1. wz-CoO(0001) with 5.7 bridging OH nm⁻², as a model of the native oxide on cobalt, reaction O-H* + Ru(cymene)(chd) → O-Ru(chd)(cymene·H)* (Ru(cymene)(chd) = (1,3-cyclohexadiene)(p-cymene)ruthenium), 1.40 nm² cell, gas at 10 Pa: transition-state theory on r2SCAN+rVV10 (remark: this method missed its lab check on sticking probabilities; a lower path may exist; with estimated vibrations) log10(ν / s⁻¹) of the reaction out of the adsorbed state at 250 °C 12.2, log10 of the rate constant from the adsorbed state in s⁻¹ at 250 °C -4.2
2. amorphous HfO2 with 6.7 OH per nm², reaction Hf(NO3)4 → Hf(NO3)3* + NO3* at a full inhibitor layer of butanethiol (bound by BuSH + OH* → C4H9S* + H2O; 3.3 per nm²), less one molecule per cell,, 1.19 nm² cell: ωB97M-V//r2SCAN+rVV10 (remark: not checked against measurements; in the adsorbed product the ligand only bridges to the surface; one patch of a glass that a learned potential made) reaction energy from the separated reactants to the adsorbed products -1.46 eV
3. bare W(110), reaction Mo(PhEt)2 → C16H19Mo* + H* (by C-H scission; Mo(PhEt)2 = bis(ethylbenzene)molybdenum) at a full inhibitor layer of aniline (bound by aniline → C6H6N* + ½ H2; 2.7 per nm²), less one molecule per cell,, 1.48 nm² cell, gas at 10 Pa: transition-state theory on rev-vdW-DF2//r2SCAN+rVV10 (remark: not checked against measurements; a structure isn't fully relaxed; with estimated vibrations) log10 of the reactive sticking coefficient at 250 °C 0.0
4. Ru(0001), with a quarter layer of O in hcp hollows (2×2), reaction [C4H9S]* + HfCl4 → Cl* + [C4H9S]HfCl3* at a full inhibitor layer of butanethiol (bound by BuSH → C4H9S* + ½ H2; 5.7 per nm²), less one molecule per cell,, 1.76 nm² cell: r2SCAN+rVV10 (remark: the reference layer relaxed to a lower form) reacting Hf–S bond distance at the saddle point 3.19 Å, reacting Hf–Cl bond distance at the saddle point 4.12 Å, reacting Cl–Ru bond distance at the saddle point 3.53 Å